Simulation summary

AM05 predicts that triclinic CuFePt₂F₁₂ (space group P1̄, triclinic) has a maximum local spin moment of 3.903 μB.
GW (G₀W₀@PBE) gives tetragonal ordered Sn₀.₁₂₅Si₀.₈₇₅ (space group I4̄2m, tetragonal) a calculated minimum vertical band gap of 1.089 eV.
GGA-PBE predicts that zinc-blende GaAs (space group F-43m) has a theoretical Vickers hardness (Hv, empirical model) of 6.006 GPa, a longitudinal acoustic velocity (polycrystalline average) of 4.734 km/s, an aggregate shear-wave velocity VS of 2.817 km/s and a θD from elastic constants of 322.1 K. In experiments on it, the Vickers hardness is 7.5 GPa (sphalerite, 50 g load), the longitudinal speed of sound is 5.2 km/s (cubic), the transverse speed of sound is 3.35 km/s (300 K) and the Debye temperature is 355 K (zincblende).
GGA-PBE gives InGa3Al2N6 (space group P-4m2) (-2.25% biaxial strain in the (110) plane, other dimensions held) (remark: without LO-TO splitting) a highest phonon wavenumber at q = 0 (without LO–TO splitting) of 784 cm^-1.